AsLa2P (Fd-3m, cubic); PBEsol; ΔH_f: -1.55 eV per atom
C2H8CdI2N4Se2 (P21/c, monoclinic); rVV10; ΔH_f: -0.31 eV per atom
Pt3Sc4Zn (P4/mmm, tetragonal); r2SCAN; ΔH_f: -1.11 eV per atom
Sr2NaO2I (R-3m); PBEsol; ΔH_f: -2.12 eV per atom
TiSnS4 (P2/m); SOGGA (remark: doubtful: it includes the strain energy of another functional's geometry); ΔH_f: -0.81 eV per atom
Co2PdRu (P21/m, monoclinic); PBEsol; ΔH_f: 0.17 eV per atom
Al2As3In2Sb (R3m, rhombohedral); LDA (remark: doubtful: it includes the strain energy of another functional's geometry); ΔH_f: -0.24 eV per atom
Pb6Si3C (I-4m2); PET-OMat-S (machine-learned potential); ΔH_f: 0.51 eV per atom
RuTi4 (R-3m, rhombohedral); PBEsol; ΔH_f: -0.33 eV per atom
Ag3CdLaSi2 (Amm2, orthorhombic); N12 (remark: doubtful: it includes the strain energy of another functional's geometry); ΔH_f: -0.40 eV per atom
Fe3PtZr8 (C222, orthorhombic); r2SCAN; ΔH_f: -0.18 eV per atom
V2MoTe6 (P-1); r²SCAN+rVV10 (remark: doubtful); ΔH_f: -0.35 eV per atom